{"formula": "Al2Ga3In3P8", "sg": "Pmm2", "xc": "DFT-r2SCAN", "lattice constant a [Å]": 3.973, "b-axis length [Å]": 7.945, "lattice constant c [Å]": 11.29}
{"formula": "GaInPt4Y2", "sg": "P-3m1", "case": "(10-10)-oriented surface, 7.7 Å film", "xc": "DFT (LDA)", "remark": "doubtful: it includes the strain energy of another functional's geometry", "E_surf [J m⁻²]": 1.9}
{"formula": "RuAgCu2", "case": "(11-20) film, about 8 Å thick, with Pt for the outermost Ag", "xc": "DFT-HSE06", "average DOS within approximately ±0.2 eV of the Fermi level [states/eV per atom]": 0.449}
{"formula": "K2HSBr", "sg": "P21/m", "xc": "DFT-HSE06", "theoretical width of the largest electronic gap close to EF [eV]": 4.551, "theoretical gap between the highest occupied and lowest unoccupied levels [eV]": 4.551}
{"formula": "IrMnCaO4", "sg": "P2/m", "xc": "AM05", "remark": "doubtful: it includes the strain energy of another functional's geometry", "ΔH_mix relative to Ca2IrO4 (Cmmm) and Mn2IrO4 (Cmmm) [meV per atom]": -29.94}
{"formula": "Fe4Mn3", "sg": "C2/m", "case": "(110)-oriented surface, 7.6 Å film", "xc": "DFT-HSE06", "theoretical electronic band gap [eV]": 0.0}
{"formula": "ZnTa2Ti2", "sg": "Fmmm", "case": "(100)-oriented surface, 5.2 Å film", "xc": "DFT-PBEsol", "theoretical electronic band gap [eV]": 0.0}
{"formula": "Cd2Pb2SnS5", "sg": "Cm", "xc": "PET-MAD-S 1.6+D3(BJ) (machine-learned potential)", "volume per atom [Å^3/atom]": 23}
{"formula": "Pt2SnTiSe8", "sg": "C2/m", "xc": "v2-sregTM", "average DOS within approximately ±0.4 eV of the Fermi level [states/eV per atom]": 0.244}
{"formula": "CaAg2In5", "sg": "Immm", "case": "Cu substituting for Ag, 1 in 6", "xc": "r2SCAN+SOC", "average DOS within approximately ±0.4 eV of the Fermi level [states/eV per atom]": 0.294}
{"formula": "TiHfS2Se2", "sg": "Pm", "case": "nanosheet, 1 layer", "xc": "rMS-RPBEl", "remark": "doubtful: it includes the strain energy of another functional's geometry", "heat of formation [eV/atom]": -1.3}
{"formula": "Sn4TeS7", "case": "sheet", "xc": "DFT-HSE06", "remark": "doubtful", "ionization energy [eV]": 6.8}
{"formula": "chalcopyrite MgSiAs2", "sg": "I-42d", "case": "Sc substituting for Mg, 1 in 16", "xc": "MACE-MPA-0 (machine-learned potential)", "energy of substitution [eV]": -0.4}
{"formula": "LaCo2AsN", "sg": "Cmcm", "case": "(100) surface, 7.5 Å film", "xc": "r2SCAN+rVV10", "E_surf [J m⁻²]": 1.8}
{"formula": "Sn3ZrS5Te3", "sg": "P3m1", "xc": "DFT (LDA)", "average DOS within approximately ±0.4 eV of the Fermi level [states/eV per atom]": 0.278}
{"formula": "BiGaO3", "sg": "R-3", "case": "(11-20) surface, 10.3 Å film", "xc": "DFT-r2SCAN", "theoretical electronic band gap [eV]": 3.2}
{"formula": "Sn2S3Te", "sg": "C2/m", "xc": "mTASK", "theoretical electronic band gap [eV]": 1.3}
{"formula": "Sn5Se4", "sg": "P21/c", "case": "neutral Se vacancy defect (site 1 of 2), 36-atom cell", "xc": "DFT-PBEsol", "mean outward NN displacement Δr around the defect [Å]": -0.168, "largest host-atom relaxation distance [Å]": 1.341}
{"formula": "TiO", "sg": "P-62m", "case": "Cr substituting for Ti (3-fold site), 1 in 18", "xc": "HISS", "average DOS within approximately ±0.4 eV of the Fermi level [states/eV per atom]": 0.052, "spin polarisation near the Fermi level [%]": 7.99, "total spin magnetic moment of the cell [μ_B]": 2.005}
{"formula": "Sn8Ru", "sg": "P-62m", "xc": "vdW-DF2", "volume per atom [Å^3/atom]": 30}
{"formula": "In6Mg6Sr", "sg": "C2/m", "case": "neutral Mg vacancy defect (site 3 of 3), 26-atom cell, from the pure elements", "xc": "PET-OMat-S (machine-learned potential)", "formation enthalpy [eV]": 0.5}
{"formula": "Al3GaIn4N8", "sg": "Pm", "case": "neutral antisite Ga on the In sublattice (site 4 of 4), 32-atom cell", "xc": "HISS", "theoretical width of the largest electronic gap close to EF [eV]": 2.937, "theoretical gap between the highest occupied and lowest unoccupied levels [eV]": 2.937}
{"formula": "MoVAs4", "sg": "Cm", "case": "P substituting for As (next to 3 As, 2 Mo and 1 V), 1 in 24", "xc": "DFT (LDA)", "average DOS within approximately ±0.4 eV of the Fermi level [states/eV per atom]": 0.459}
{"formula": "In3Te4", "sg": "R-3m", "case": "Zr substituting for In (site 2 of 2), 1 in 12", "xc": "BEEF-vdW", "average DOS within approximately ±0.4 eV of the Fermi level [states/eV per atom]": 0.317}